Calculated properties

crystal, symmetry, case, theory, remark, result
D022 TaAl3(100) surface, -, 5.8-Å-thick slab, RPBE, doubtful: it includes the strain energy of another functional's geometry, surface energy γ 1.92 J m⁻²
Na5Li3F8, I4/mmm, -, PBE+D3(BJ), -, effective mass of electrons 0.64 mₑ
ZrTa2C3, P-3m1, "Ti_Zr center, substitution level 1/4", vdW-DF-cx, doubtful: it includes the strain energy of another functional's geometry, substitution energy 0.18 eV
TaMoS4, Cm, -, PBE+D3(BJ), -, heat of formation -1.08 eV per atom
WGeSi, Amm2, "In_Ge center (next to 5 Ge and 5 W), substitution level 1/8", PW91, -, average DOS within approximately ±0.4 eV of the Fermi level 0.235 states/eV per atom
Na3SbO4, P2/c, -, DFT (PBE), -, mean bond length at the Sb site for 6-fold coordination 2.056 Å
Ta2NbVO10, Pm, -, MACE-MPA-0 (machine-learned potential), -, "frequency of the highest optical mode at Γ in the computed cell 951.9 cm^-1; energy of mixing ΔE_mix (reference states: Ta3NbO10 and NbV3O10, both in space group Pm) -0.144 meV per atom"
SiGeN2O, P21, -, DFT (PBE), -, volume 13.2 A^3/atom
GeSiP2, -, "Se_P center (site 5 of 6) in a sheet, dopant: Se, 16.7%", DFT (PBE), -, unit cell dimension a 3.572 Å; unit cell dimension b 21.65 Å; z_max − z_min of the atomic positions 4.841 Å; average nearest-neighbor distance at the 3-coordinate dopant site 2.537 Å; relative change in area per atom 2.284 %
CoNiSi4, R-3m, -, DFT-LDA, -, average DOS within approximately ±0.2 eV of the Fermi level 0.175 states/eV per atom
Mg2SSe, R3m, "neutral V_S center (site 2 of 2), 32-atom supercell", DFT (PBEsol), -, theoretical largest Eg near the Fermi energy 1.424 eV; theoretical energy gap between occupied and unoccupied states 1.424 eV
BiSbTe3, P2_1/m, "two-dimensional structure, 2 monolayers", RPBE+D3(BJ), -, ionization energy 4.78 eV
zinc-blende AlAs, F-43m, "C substituting for As, 1 in 16", DFT (PBE), -, substitution energy 2.05 eV
VNbO4(110) surface, I4_1md, 4.7-Å-thick slab, HSE06 hybrid DFT, doubtful: this k-mesh is coarse for a metal, EA 4.13 eV
TaSi3C4(11-20) surface, P3m1, 4.7-Å-thick slab, RPBE, -, average DOS within approximately ±0.2 eV of the Fermi level 0.240 states/eV per atom
NbSSe, P-3m1, "two-dimensional structure, thickness 1 layer", PET-OMat-S (machine-learned potential), doubtful: it includes the strain energy of another functional's geometry, heat of formation -0.93 eV per atom